Relaxed structures from a DFT study of the etch step (*Si)(*SiH)2SiBr + HCl(g) → (*Si)(*SiH)SiBrCl + *SiH2 (HCl breaking the Si-Si chain bond) on Si(110), with one H on each top Si atom

They can include metastable forms, forms that only their symmetry keeps from distorting, and reference structures, such as a clean host or a free molecule. Many lattices were held, and may come from another functional. Learned potentials proposed many of the starting structures, and made any amorphous part.

A slab (1 Br, 1 Cl, 24 H and 60 Si atoms), relaxed in r2SCAN+rVV10 with the first 24 atoms held:
86
Lattice="11.531 0 0 0 10.8715 0 0 0 27.5" pbc="T T F"
H 0 0.874 6
H 3.844 0.874 6
H 7.687 0.874 6
H 1.922 3.203 6
H 5.766 3.203 6
H 9.609 3.203 6
H 0 6.309 6
H 3.844 6.309 6
H 7.687 6.309 6
H 1.922 8.639 6
H 5.766 8.639 6
H 9.609 8.639 6
Si 0 0 7.214
Si 3.844 0 7.214
Si 7.687 0 7.214
Si 1.922 4.077 7.214
Si 5.766 4.077 7.214
Si 9.609 4.077 7.214
Si 0 5.436 7.214
Si 3.844 5.436 7.214
Si 7.687 5.436 7.214
Si 1.922 9.513 7.214
Si 5.766 9.513 7.214
Si 9.609 9.513 7.214
Si 0 1.363 9.123
Si 3.845 1.359 9.127
Si 7.687 1.359 9.128
Si 1.924 2.717 9.125
Si 5.766 2.717 9.129
Si 9.608 2.717 9.125
Si 0 6.795 9.125
Si 3.845 6.796 9.124
Si 7.686 6.796 9.124
Si 1.922 8.154 9.125
Si 5.765 8.155 9.127
Si 9.609 8.153 9.125
Si 0 0.007 11.04
Si 3.845 0.004 11.049
Si 7.688 0.004 11.049
Si 1.924 4.073 11.043
Si 9.608 4.073 11.043
Si 0 5.426 11.037
Si 3.844 5.433 11.038
Si 7.687 5.433 11.039
Si 1.92 9.52 11.037
Si 5.766 9.518 11.043
Si 9.612 9.519 11.037
Si 5.765 4.075 11.054
Si 3.841 6.812 12.937
Si 7.691 6.812 12.938
Si 1.911 8.152 12.944
Si 9.622 8.151 12.943
Si 0.001 1.358 12.965
Si 3.839 1.351 12.981
Si 7.694 1.351 12.981
Si 1.923 2.717 12.965
Si 5.766 2.704 12.979
Si 9.61 2.718 12.966
Si 0.001 6.783 12.951
Si 5.766 8.165 12.962
Si 5.764 4.169 14.822
Si 1.922 4.087 14.871
Si 9.607 4.088 14.873
Si -0.001 5.428 14.869
Si 3.819 5.464 14.852
Si 7.709 5.464 14.853
Si 1.914 9.497 14.859
Si 5.767 9.512 14.887
Si 9.621 9.498 14.858
Si 3.831 10.836 14.881
Si 7.703 10.836 14.881
Si 0.002 10.851 14.866
H 0.001 0.845 16.084
H 3.781 0.818 16.101
H 7.751 0.817 16.102
H 1.94 3.225 16.091
H 9.59 3.225 16.091
H 0 6.307 16.077
H 3.844 6.326 16.069
H 7.683 6.324 16.073
H 1.906 8.618 16.067
H 5.767 8.62 16.086
H 9.633 8.618 16.065
Br 5.768 3.014 16.788
H 5.732 5.153 18.066
Cl 5.71 6.321 18.615

A slab (1 Br, 1 Cl, 24 H and 60 Si atoms), relaxed in r2SCAN+rVV10 with the first 24 atoms held:
86
Lattice="11.531 0 0 0 10.8715 0 0 0 27.5" pbc="T T F"
H 0 0.874 6
H 3.844 0.874 6
H 7.687 0.874 6
H 1.922 3.203 6
H 5.766 3.203 6
H 9.609 3.203 6
H 0 6.309 6
H 3.844 6.309 6
H 7.687 6.309 6
H 1.922 8.639 6
H 5.766 8.639 6
H 9.609 8.639 6
Si 0 0 7.214
Si 3.844 0 7.214
Si 7.687 0 7.214
Si 1.922 4.077 7.214
Si 5.766 4.077 7.214
Si 9.609 4.077 7.214
Si 0 5.436 7.214
Si 3.844 5.436 7.214
Si 7.687 5.436 7.214
Si 1.922 9.513 7.214
Si 5.766 9.513 7.214
Si 9.609 9.513 7.214
Si 0.017 1.376 9.108
Si 3.854 1.368 9.128
Si 7.671 1.369 9.126
Si 1.935 2.724 9.117
Si 9.608 2.7 9.11
Si 3.849 6.778 9.143
Si 7.672 6.784 9.119
Si 11.526 6.796 9.112
Si 1.927 8.143 9.119
Si 5.761 8.154 9.123
Si 9.597 8.155 9.123
Si 5.765 2.74 9.181
Si 0.025 0.027 11.02
Si 3.839 0.014 11.045
Si 9.601 4.048 11.02
Si 1.925 4.055 11.048
Si 7.687 5.406 11.021
Si 11.521 5.4 10.995
Si 1.935 9.516 11.02
Si 5.754 9.525 11.031
Si 9.613 9.602 10.977
Si 7.66 0.041 11.059
Si 3.847 5.408 11.069
Si 5.754 4.043 11.194
Si 11.52 6.842 12.823
Si 7.792 6.91 12.794
Si 1.942 8.103 12.89
Si 5.797 8.121 12.904
Si 9.67 8.265 12.859
Si 3.793 1.284 13.033
Si 7.662 1.351 13.034
Si 11.516 1.353 12.963
Si 1.903 2.71 12.983
Si 9.591 2.711 12.956
Si 3.88 6.749 12.987
Si 5.696 2.652 13.194
H 6.537 4.953 14.423
Si 7.855 5.638 14.705
Si 11.497 5.559 14.734
Si 1.8 4.153 14.832
Si 9.648 4.157 14.797
Si 1.858 9.387 14.818
Si 5.792 9.412 14.836
Si 9.629 9.501 14.85
Si 3.808 10.637 14.842
Si 0.016 10.835 14.857
Si 7.684 10.795 14.899
Si 3.762 5.452 14.975
Si 5.331 3.733 15.378
H 7.683 6.465 15.925
H 1.494 3.346 16.038
H 11.491 6.415 15.959
H 1.809 8.502 16.02
H 5.801 8.515 16.031
H 9.658 8.557 16.006
H 0.072 0.815 16.083
H 7.663 0.761 16.133
H 9.714 3.367 16.056
H 3.779 0.44 16.152
H 3.678 6.36 16.156
Cl 6.945 3.689 16.725
Br 4.013 2.73 16.978

A slab (1 Br, 1 Cl, 24 H and 60 Si atoms), relaxed in r2SCAN+rVV10 with the first 24 atoms held:
86
Lattice="11.531 0 0 0 10.8715 0 0 0 27.5" pbc="T T F"
H 0 0.874 6
H 3.844 0.874 6
H 7.687 0.874 6
H 1.922 3.203 6
H 5.766 3.203 6
H 9.609 3.203 6
H 0 6.309 6
H 3.844 6.309 6
H 7.687 6.309 6
H 1.922 8.639 6
H 5.766 8.639 6
H 9.609 8.639 6
Si 0 0 7.214
Si 3.844 0 7.214
Si 7.687 0 7.214
Si 1.922 4.077 7.214
Si 5.766 4.077 7.214
Si 9.609 4.077 7.214
Si 0 5.436 7.214
Si 3.844 5.436 7.214
Si 7.687 5.436 7.214
Si 1.922 9.513 7.214
Si 5.766 9.513 7.214
Si 9.609 9.513 7.214
Si 0 1.362 9.123
Si 3.844 1.359 9.127
Si 7.687 1.359 9.127
Si 1.923 2.717 9.125
Si 5.765 2.716 9.129
Si 9.608 2.716 9.124
Si 0.001 6.795 9.125
Si 3.845 6.796 9.124
Si 7.686 6.795 9.124
Si 1.922 8.154 9.125
Si 5.766 8.155 9.127
Si 9.609 8.153 9.125
Si 0 0.007 11.04
Si 3.845 0.004 11.049
Si 7.687 0.005 11.048
Si 1.924 4.072 11.044
Si 9.608 4.072 11.043
Si 0.001 5.426 11.037
Si 3.843 5.433 11.039
Si 7.687 5.432 11.038
Si 1.92 9.52 11.038
Si 5.766 9.519 11.043
Si 9.612 9.519 11.037
Si 5.765 4.074 11.054
Si 3.841 6.813 12.938
Si 7.691 6.811 12.936
Si 1.91 8.152 12.944
Si 9.621 8.151 12.943
Si 0 1.356 12.967
Si 3.839 1.351 12.982
Si 7.693 1.352 12.98
Si 1.922 2.716 12.967
Si 5.766 2.705 12.981
Si 9.61 2.717 12.965
Si 0 6.783 12.951
Si 5.766 8.165 12.962
Si 5.765 4.171 14.824
Si 1.923 4.088 14.872
Si 9.607 4.087 14.871
Si -0.001 5.428 14.869
Si 3.82 5.465 14.853
Si 7.711 5.464 14.852
Si 1.913 9.497 14.861
Si 5.767 9.512 14.887
Si 9.618 9.497 14.859
Si 0 10.849 14.868
Si 3.83 10.836 14.881
Si 7.702 10.837 14.88
H -0.001 0.843 16.085
H 3.782 0.818 16.101
H 7.75 0.818 16.1
H 1.941 3.227 16.093
H 9.59 3.223 16.089
H 3.844 6.326 16.072
H 7.688 6.326 16.07
H 11.529 6.307 16.077
H 1.905 8.616 16.068
H 5.768 8.622 16.086
H 9.624 8.617 16.067
Br 5.766 3.027 16.797
H 5.763 5.183 18.079
Cl 5.774 6.351 18.629

A slab (1 Br, 1 Cl, 24 H and 60 Si atoms), relaxed in r2SCAN+rVV10 with the first 24 atoms held:
86
Lattice="11.531 0 0 0 10.8715 0 0 0 27.5" pbc="T T F"
H 0 0.874 6
H 3.844 0.874 6
H 7.687 0.874 6
H 1.922 3.203 6
H 5.766 3.203 6
H 9.609 3.203 6
H 0 6.309 6
H 3.844 6.309 6
H 7.687 6.309 6
H 1.922 8.639 6
H 5.766 8.639 6
H 9.609 8.639 6
Si 0 0 7.214
Si 3.844 0 7.214
Si 7.687 0 7.214
Si 1.922 4.077 7.214
Si 5.766 4.077 7.214
Si 9.609 4.077 7.214
Si 0 5.436 7.214
Si 3.844 5.436 7.214
Si 7.687 5.436 7.214
Si 1.922 9.513 7.214
Si 5.766 9.513 7.214
Si 9.609 9.513 7.214
Si 0.001 1.362 9.124
Si 3.844 1.359 9.128
Si 7.687 1.359 9.128
Si 1.924 2.716 9.125
Si 5.766 2.716 9.129
Si 9.608 2.716 9.123
Si 0.001 6.795 9.125
Si 3.845 6.795 9.125
Si 7.686 6.797 9.122
Si 1.922 8.154 9.126
Si 5.765 8.155 9.127
Si 9.609 8.153 9.125
Si 0 0.007 11.042
Si 3.844 0.004 11.05
Si 7.688 0.004 11.049
Si 1.923 4.072 11.044
Si 9.608 4.073 11.038
Si 0.001 5.427 11.037
Si 3.843 5.433 11.04
Si 7.687 5.432 11.034
Si 1.919 9.519 11.039
Si 5.766 9.519 11.044
Si 9.613 9.518 11.038
Si 5.765 4.075 11.053
Si 3.841 6.811 12.941
Si 7.691 6.808 12.933
Si 1.909 8.15 12.946
Si 9.621 8.148 12.944
Si 3.839 1.353 12.981
Si 7.697 1.354 12.979
Si 11.53 1.36 12.966
Si 1.922 2.718 12.967
Si 5.768 2.704 12.98
Si 9.61 2.724 12.962
Si 0 6.779 12.954
Si 5.767 8.163 12.962
Si 5.769 4.167 14.824
Si 1.922 4.087 14.876
Si 9.607 4.084 14.876
Si 11.529 5.426 14.877
Si 3.823 5.46 14.856
Si 7.711 5.465 14.852
Si 1.912 9.499 14.859
Si 5.769 9.518 14.883
Si 9.619 9.495 14.859
Si 3.829 10.837 14.879
Si 7.706 10.839 14.878
Si 11.529 10.851 14.868
H 3.78 0.816 16.101
H 7.755 0.817 16.102
H 11.527 0.844 16.087
H 1.942 3.222 16.093
H 9.59 3.198 16.075
H 3.854 6.32 16.077
H 7.673 6.343 16.058
H 11.529 6.308 16.082
H 1.905 8.62 16.068
H 5.772 8.631 16.085
H 9.625 8.617 16.068
Br 5.759 3.015 16.793
H 7.616 4.14 18.062
Cl 8.593 4.718 18.676
